First-principles data

## tetragonal Hf4InSn(101) surface [#124], film thickness 6.5 Å
HSEsol results
computed electronic band gap: 0.00 eV

## monoclinic Ta2PdS6 [#12], germanium-on-sulfur substitution (site 3 of 3), 1-in-18 replacement
r²SCAN+rVV10 results
remark: doubtful: it includes the strain energy of another functional's geometry
substitution energy: 2.69 eV

## tetragonal HfPtPd2(100) surface [#139], film thickness 9.9 Å
r²SCAN+D3(BJ) results
DOS near EF (about ±0.2 eV): 0.346 states/eV per atom

## Zr4Zn3Al [P4/mmm], neutral B interstitial, 32-atom cell, from the pure elements
DFT-HSE06 results
remark: doubtful: it includes the strain energy of another functional's geometry
formation energy E_f: -0.06 eV

## orthorhombic LaCuIn3 [#42]
DFT-HSE06 results
computed electronic band gap: 0.00 eV

## monoclinic Sc2Au2Zn3 [#12]
DFT-r2SCAN results
DOS near EF (about ±0.2 eV): 0.492 states/eV per atom

## molybdenum phosphide (MoP), slab cut parallel to the (110) plane, ~8 Å thick, outermost P replaced by As
TM results
DOS near EF (about ±0.2 eV): 0.811 states/eV per atom

## tetragonal Cd5S4Se(100) surface [#82], film thickness 9.3 Å
HISS+SOC results
electron affinity (EA): 4.39 eV

## rhombohedral ScPd4Ga2Al [#166]
DFT-PBEsol results
lowest zone-centre optic mode frequency (negative when imaginary): 61.44 cm-1

## PbFCl-type PbFI, 2D slab, number of layers: 2
vdW-DF-cx results
electron affinity (EA): 4.58 eV

## monoclinic HfMnO4(010) surface [#13], film thickness 10.3 Å
DFT-PBEsol results
remark: not the ground state
net spin moment: 0.50 μB/atom

## orthorhombic Al5As2P2Sb [#44]
GFN1-xTB (tight binding) results
K0: 69 GPa